Simulation summary

La_Ti substitutional defect in the TiN(001)/m-HfO2(010)/TiN(001) heterostructure with 7.5 O/nm² in excess, site in the electrode's interface layer (interface 1), CN(N) = 5, CN(O) = 1, 9.4×10¹³ cm⁻² | LAK (remark: one site in one model) | Bader charge of the La atom 2.01 e